Computed values

| Formula | Space group | Case | Functional | Remark | Result |
|---|---|---|---|---|---|
| CdMn3Te4 | P-3m1 | at p = 1.5 GPa | PBE | doubtful | density of states N(E) averaged over approximately E_F ± 0.2 eV 0.235 states/eV per atom; DOS spin polarization near E_F 10.09 % |
| ZrGeSi4N8 | Pm | -3.6% (001) biaxial strain | PBE | - | strain energy per atom 34.41 meV per atom; mean in-plane stress σ_∥ (positive = tensile) -13.13 GPa |